Simulation summary

ErAgS2 [I41md], holes; HSE06; Seebeck coefficient S at T = 900 K and doping concentration 1e+18 cm⁻³ 688 μV K⁻¹; Seebeck coefficient S at T = 900 K and doping concentration 1e+19 cm⁻³ 490 μV K⁻¹; Seebeck coefficient S at T = 900 K and doping concentration 1e+20 cm⁻³ 293 μV K⁻¹; Seebeck coefficient S at T = 900 K and doping concentration 1e+21 cm⁻³ 104 μV K⁻¹
In$_2$TiO$_5$ [Pnma, #62], p-type carriers; r2SCAN+SOC (remark: The holes are so heavy that they may hop rather than move in bands, which the calculation assumes); Seebeck coefficient S at T = 900 K and doping concentration 1e+18 cm⁻³ 904 μV K⁻¹; Seebeck coefficient S at T = 900 K and doping concentration 1e+19 cm⁻³ 706 μV K⁻¹; Seebeck coefficient S at T = 900 K and doping concentration 1e+20 cm⁻³ 508 μV K⁻¹; Seebeck coefficient S at T = 900 K and doping concentration 1e+21 cm⁻³ 310 μV K⁻¹
BaY$_2$PdO$_5$ [P4/mbm, #127], p-type carriers; r2SCAN+SOC; Seebeck coefficient S at T = 900 K and doping concentration 1e+18 cm⁻³ 862 μV K⁻¹; Seebeck coefficient S at T = 900 K and doping concentration 1e+19 cm⁻³ 663 μV K⁻¹; Seebeck coefficient S at T = 900 K and doping concentration 1e+20 cm⁻³ 465 μV K⁻¹; Seebeck coefficient S at T = 900 K and doping concentration 1e+21 cm⁻³ 266 μV K⁻¹
Cu$_3$TaSe$_2$S$_2$ [Cmm2, #35], p-type carriers; HSE06+SOC; Seebeck coefficient S at T = 900 K and doping concentration 1e+18 cm⁻³ 712 μV K⁻¹; Seebeck coefficient S at T = 900 K and doping concentration 1e+19 cm⁻³ 514 μV K⁻¹; Seebeck coefficient S at T = 900 K and doping concentration 1e+20 cm⁻³ 323 μV K⁻¹; Seebeck coefficient S at T = 900 K and doping concentration 1e+21 cm⁻³ 153 μV K⁻¹